DFT-PBE predicts that GeHfO4 in P-3m1, no. 164 (at 2 GPa) (remark: doubtful) has a unit cell dimension a of 5.853 Å and a mean nearest-neighbour distance of 1.821 Å. DFT-PBEsol predicts that CoFe in P3m1, no. 156 has a unit cell dimension a of 2.468 Å, a cell length c of 12.21 Å, a mass per unit volume of 8.878 g/cm³ and a mean nearest-neighbour distance of 2.456 Å. In experiments on CoFe (phase not stated), the density is 8.3 g/cm³ (Permendur, nominal 50% Co). r2SCAN+D3(BJ) gives ordered Zr0.5Ti0.5Se2 in P2/m, no. 10 (-0.75% biaxial strain in the (100) plane) a unit cell dimension a of 6.107 Å, a unit cell dimension b of 3.643 Å, a cell length c of 6.313 Å, a mass per unit volume of 5.379 g/cm³, a mean nearest-neighbour distance of 2.585 Å and a shortest center-to-vertex distance in the Ti coordination polyhedron of 2.570 Å. DFT-PBE predicts that W3Mo5N8 in Cm (+1% uniaxial strain along [001]) has a unit cell dimension a of 9.918 Å, a unit cell dimension b of 5.726 Å, a cell length c of 5.765 Å, a mass per unit volume of 11.60 g/cm³, a mean nearest-neighbour distance of 2.165 Å and a shortest center-to-vertex distance in the Mo coordination polyhedron of 2.147 Å. DFT-PBEsol predicts that MgPtTiO4 in Imma, no. 74 (-2% uniaxial strain along [001]) has a unit cell dimension a of 5.737 Å, a unit cell dimension b of 5.954 Å, a cell length c of 9.652 Å, a mass per unit volume of 6.675 g/cm³, a mean nearest-neighbour distance of 1.991 Å and a shortest center-to-vertex distance in the Mg coordination polyhedron of 1.992 Å. DFT-PBE predicts that ordered Ga0.2Al0.8P0.2As0.8 in R3m, no. 160 (-1% biaxial strain in the (0001) plane) has a unit cell dimension a of 3.981 Å, a cell length c of 49.47 Å, a mass per unit volume of 3.729 g/cm³, a mean nearest-neighbour distance of 2.438 Å, a shortest center-to-vertex distance in the As coordination polyhedron of 2.452 Å and a longest As–X distance (X = first-shell neighbor) of 2.480 Å. DFT-PBEsol predicts that InGaN2 in P3m1 (-0.75% uniaxial strain along [1-100]) has a unit cell dimension a of 3.337 Å, a cell length c of 5.508 Å, a mass per unit volume of 6.609 g/cm³, a mean nearest-neighbour distance of 1.990 Å, a shortest center-to-vertex distance in the In coordination polyhedron of 2.101 Å and a longest In–X distance (X = first-shell neighbor) of 2.170 Å. DFT-PBEsol gives HfZr3O8 in P-4m2 (-0.8% biaxial strain in the (001) plane) a unit cell dimension a of 3.551 Å, a cell length c of 10.38 Å, a mass per unit volume of 7.364 g/cm³, a mean nearest-neighbour distance of 2.064 Å, a shortest center-to-vertex distance in the Zr coordination polyhedron of 2.065 Å and a longest Zr–X distance (X = first-shell neighbor) of 2.067 Å. DFT-PBEsol gives Ni2ZnGe in Fm-3m a unit cell dimension a of 5.728 Å, a mass per unit volume of 9.028 g/cm³ and a mean nearest-neighbour distance of 2.480 Å. DFT-PBE gives K2PbSiTe4 in C2/m, no. 12 (-0.75% biaxial strain in the (001) plane) a unit cell dimension a of 16.71 Å, a unit cell dimension b of 4.184 Å, a cell length c of 7.949 Å, a mass per unit volume of 5.038 g/cm³, a mean nearest-neighbour distance of 3.035 Å and a shortest center-to-vertex distance in the Te coordination polyhedron of 2.785 Å. DFT-PBEsol gives ZrTi2 in P6/mmm, no. 191 a unit cell dimension a of 4.654 Å, a cell length c of 2.972 Å, a mass per unit volume of 5.569 g/cm³, a mean nearest-neighbour distance of 2.782 Å, a shortest center-to-vertex distance in the Ti coordination polyhedron of 2.687 Å and a longest Ti–X distance (X = first-shell neighbor) of 3.070 Å. DFT-PBE gives NdFeB3C in Pbam, no. 55 a unit cell dimension a of 5.755 Å, a unit cell dimension b of 11.28 Å and a cell length c of 3.686 Å.